Calculated properties

At the DFT-r2SCAN level, tetragonal Hf4 N5 Zr1 [I4/m] shows a ΔEf of -1.90 eV atom⁻¹.
According to DFT-r2SCAN, monoclinic Cs1 Hf4 N12 Rb1 Sc6 [P2/m] has a ΔEf of -1.84 eV atom⁻¹.
According to DFT-r2SCAN, tetragonal Pt11 Sc4 Tc1 [I4/mmm] has a ΔEf of -1.01 eV atom⁻¹.
According to DFT-r2SCAN, tetragonal In1 Nb5 [P4/mmm] has a ΔEf of -0.04 eV atom⁻¹.
At the r2SCAN+rVV10 level, tetragonal Ge1 Ta3 [P4_2/n] shows a ΔEf of -0.34 eV atom⁻¹.
According to DFT-r2SCAN, triclinic Mg5 O36 Pt1 V12 [P-1] (non-spin-polarized) has a ΔEf of -2.55 eV atom⁻¹.
At the DFT-r2SCAN level, triclinic Gd2 Ge2 O7 [P1] shows a ΔEf of -2.77 eV atom⁻¹.
At the DFT-r2SCAN level, GaPaSe4 [P4/nbm] shows a ΔEf of -1.11 eV atom⁻¹.